Calculated properties

formula; space group; case; method; result
Hg3MgSe2Te2; Pmm2; neutral Te antisite on the Hg site (next to 4 Se), vs. pure elements, 32 atoms/cell; DFT-r2SCAN; E_f 1.49 eV
Ca2Ga4Ge4LaY; C2/m; -; DFT (LDA); computed band gap Eg 0.00 eV
C5Ta4Ti (010) surface; Immm; 4.4 Å slab; DFT-r2SCAN; "average nearest-neighbour interatomic distance 2.134 Å; slab thickness between the outermost nuclei 2.306 Å; minimum interatomic distance 2.109 Å"
Au8CaPd4; C2/m; -; DFT-PBEsol; density of electronic states g(E) within roughly 0.4 eV on either side of the Fermi level 0.416 states/eV per atom
BCa2Rh6 (111) surface; Fm-3m; 14.0 Å slab; DFT-r2SCAN; workfunction 3.89 eV
Ta2Fe3Sn; P63/mmc; neutral Sn vacancy, 36-atom cell; DFT-PBEsol; "density of electronic states g(E) within roughly 0.4 eV on either side of the Fermi level 0.999 states/eV per atom; spin polarization around the Fermi energy 4.62 %; net μ_spin per cell 27.63 Bohr magnetons; highest spin moment of any atom 1.680 Bohr magnetons"
AlPt2; Pnma; -; DFT-HSE06; computed band gap Eg 0.00 eV
HfMoZr; -; film, in (100) orientation,, slab thickness of about 8 Å; vdW-DF3-opt2; density of electronic states g(E) within roughly 0.2 eV on either side of the Fermi level 1.371 states/eV per atom
MgPPt; Pmc21; -; DFT-r2SCAN; "unit-cell parameter a 3.935 Å; b lattice parameter 8.259 Å; cell parameter along the c axis 6.287 Å"
O3Sr2Zn; Pnma; S atom occupying an O lattice site (site 1 of 3), 1 out of 24; DFT-r2SCAN; "unit-cell parameter a 7.274 Å; b lattice parameter 3.523 Å; cell parameter along the c axis 14.00 Å; average bond length at the dopant site (2 nearest neighbors) 2.266 Å; atomic volume change ΔΩ/Ω0 2.400 %"
Al2CaMgPt2; P-3m1; -; MACE-MPA-0 (machine-learned potential); "c44 28.87 GPa; Poisson's ratio νH in the Hill approximation 0.283; longitudinal wave velocity of the polycrystalline aggregate 3.901 km/s; S-wave velocity of the polycrystalline material 2.146 km/s; Debye temperature from elastic wave velocities 265.0 K"
NiPdTi2; Cmmm; -; DFT-r2SCAN; "unit-cell parameter a 3.960 Å; b lattice parameter 3.962 Å; cell parameter along the c axis 7.272 Å; density ρ 7.593 g/cm3; average nearest-neighbour interatomic distance 2.645 Å; mean separation ⟨d⟩ between nickel and its 12 closest neighbors 2.668 Å"